Computed values

When the (0 1 0) surface plane of monoclinic HgIn$_2$PbCl$_4$ (C2/m) (8.7-Å-thick slab) is calculated with HSE, the mean nearest-neighbour distance is 2.825 angstrom, the film thickness measured between the outermost atomic centers is 7.459 angstrom and the shortest interatomic contact is 2.646 angstrom. When the (010) surface of BaYCuSe3 (P21/m) (4.1 Å film) is calculated with r²SCAN, the ionization energy is 4.87 eV. When MgSc3Pd12 (P4/mmm) is calculated with MGGAC, the DOS within ~0.4 eV of E$_F$ is 0.687 states/eV per atom. We ran GGA-PBEsol on hexagonal Zr$_4$AlC$_2$Sb (P$\bar{6}$m2) and found that its atomic volume is 17.2 Å^3/atom. When a neutral Al vacancy in GaAl6BN8 (F-43m) (32-atom cell) is calculated with PBE0 (remark: doubtful: the moment doesn't fit the electron count, so bands are partly filled on this k-mesh), the computed maximum gap around the Fermi energy is 2.092 eV, the computed energy gap between occupied and unoccupied states is 0.000 eV, the net μ$_{spin}$ per cell is 0.500 μ_B and the largest single-site spin moment (m$_{max}$) is 0.450 μ_B. We ran r²SCAN on Fe substituting for Ru in NbRu2Cu (P4/mmm) (1 in 16) (remark: doubtful: the cells may be in different spin or electronic states, so their differences needn't come from the stated change) and found that its substitution energy is -0.06 eV. When Mn4Co3CuZn8 (Fmmm) is calculated with GGA-PBEsol, the mean separation ⟨d⟩ between copper and its 12 closest neighbors is 2.594 angstrom. When the (0 1 0) surface plane of orthorhombic Hf$_3$Pt$_2$PdZnIn$_2$ (Amm2) (6.4-Å-thick slab) is calculated with HSE (remark: doubtful: it includes the strain energy of another functional's geometry), the γ$_{surf}$ is 1.85 J/m². When a (111)-cut slab of Pt (about 9 Å thick, with nickel in place of the outermost platinum) is calculated with GGA-PBEsol, the DOS within ~0.2 eV of E$_F$ is 1.836 states/eV per atom, the spin polarisation in the vicinity of the Fermi level is -69.21 % and the largest single-site spin moment (m$_{max}$) is 0.894 μ_B. When Zn replacing Pd (ZnPd) (next to 4 Pd and 8 Pt) in monoclinic IrPt$_4$Pd$_3$ (C2/m) (1 in every 12 substituted) is calculated with r2SCAN+D3(BJ)-ATM, the DOS within ~0.4 eV of E$_F$ is 1.276 states/eV per atom. When monoclinic In$_2$Sn (C2/m) is calculated with r²SCAN, the lattice parameter a is 10.40 angstrom, the length of lattice vector b is 4.642 angstrom, the unit cell dimension c is 6.768 angstrom, the crystal density is 7.203 g/cm3, the mean nearest-neighbour distance is 3.221 angstrom and the β (conventional cell) is 100.7 degrees. We ran WC on A15 Mo$_3$Ge (Pm$\bar{3}$n) and found that its DOS within ~0.4 eV of E$_F$ is 0.516 states/eV per atom. We ran CAM-B3LYP on Ga8S8Te3Se (Pmm2) (remark: doubtful: it includes the strain energy of another functional's geometry) and found that its ΔH$_{mix}$ relative to Ga$_2$S$_2$Te (I41md) and Ga$_2$S$_2$Se (I41md) is 3.835 meV atom⁻¹. We ran r²SCAN on Ag replacing Ru (AgRu) in cubic TbRuGa$_3$ (Pm$\bar{3}$m) (1 in every 6 substituted) and found that its largest single-site spin moment (m$_{max}$) is 6.015 μ_B. We ran MACE-MPA-0 (machine-learned potential) on neutral Rh on the vanadium site (Rh$_{\mathrm{V}}$) in hexagonal VRh$_3$ (P6$_3$/mmc) (vanadium-rich, 24 atoms/cell) and found that its formation energy is 2.11 eV. When Cl replacing S (ClS) (next to 2 Cd and 2 Zn) in monoclinic Mg$_2$CdZn$_3$S$_6$ (Cm) (1 in every 12 substituted) is calculated with r²SCAN (remark: doubtful: a missing or small moment may come from starting with too little spin, or none), the computed maximum gap around the Fermi energy is 2.232 eV. We ran HSE on orthorhombic LaY$_2$RhPd$_2$Sn$_3$ (Amm2) and found that its computed energy band gap is 0.00 eV. When Bi replacing Si (BiSi) (site 2 of 5) in triclinic CaSi$_2$O$_5$ (P$\bar{1}$) (1 in every 8 substituted) is calculated with r2SCAN+D3(BJ)-ATM, the net μ$_{spin}$ per cell is 1 μ_B and the largest single-site spin moment (m$_{max}$) is 0.165 μ_B. When orthorhombic NaB$_6$C (Amm2) is calculated with evGW0@r2SCAN, the computed energy band gap is 2.86 eV. We ran DFT-LDA on Ba2HfSe4 (I4/mmm) and found that its effective mass of electrons is 0.20 m_e. We ran BEEF-vdW on orthorhombic Cd$_6$Te$_5$Se (I222) (remark: doubtful: it includes the strain energy of another functional's geometry) and found that its enthalpy of formation is -0.34 eV atom⁻¹. When tetragonal Ti$_2$GeO$_6$ (P4$_2$/mnm) is calculated with TASK, the hole eff. mass (directional harmonic avg.) is 1.809 m_e. When the (11-20) surface of AlGeP (P3m1) (7.8 Å film) is calculated with HSEsol, the computed direct band gap is 1.122 eV. We ran GGA-PBEsol on the (1 1 0) surface plane of tetragonal La$_2$ZnIn (P4/mmm) (13.3-Å-thick slab) and found that its DOS within ~0.2 eV of E$_F$ is 1.041 states/eV per atom.